Calculated properties

At the DFT-LDA level, C2SiTi [P3m1, #156] (-1.5% biaxial strain in the (0001) plane) shows an effective mass of electrons of 0.91 m_e.

At the DFT (PBE) level, C4FeLu [I4/mmm, #139] shows a net magnetization of 0.0 μB per atom.

According to DFT (PBEsol), InN3Sc2 [C2/c, #15] has a theoretical bandgap of 1.3 eV.

At the DFT (PBE) level, ScSn2TaO6 [Pmm2] (remark: without LO-TO splitting) shows a highest optical phonon frequency at Γ of 776 cm^-1.